Simulation summary

| formula | symmetry | theory | bulk elastic modulus [GPa] |
|---|---|---|---|
| InRh₇ | Fm3̄m, #225 | PET-OMat-S (machine-learned potential) | 220 |
| PdAg₃Nb₈ | C2/m, #12 | DFT-PBEsol | 174 |
| PdBaSbO₆ | P312, #149 | SevenNet-0 (machine-learned potential) | 78 |
| ordered Mg₀.₄Zn₀.₆S₀.₂Te₀.₈ | R3m, #160 | PET-MAD-S 1.6 (machine-learned potential) | 44 |
| Ni₄Ta | I4/m, #87 | DFT-HSE06 | 230 |
| calcium selenate | I4₁/amd, #141 | DFT-PBEsol | 72 |
| InPS2Se2 | P1 | DFT-PBEsol | 20 |
| ZnTl2Se4 | I-4 | PET-OMAD-S (machine-learned potential) | 30 |
| AlZn₂NaTe₄ | I4̄2m, #121 | PET-OMat-S (machine-learned potential) | 34 |
| ScSi2TaO8 | I-4m2 | DFT-PBEsol | 231 |
| NaMoCl6 | R-3 | DFT-PBEsol | 13 |
| Mg4TaPN6 | Cm | PET-OMAD-S (machine-learned potential) | 137 |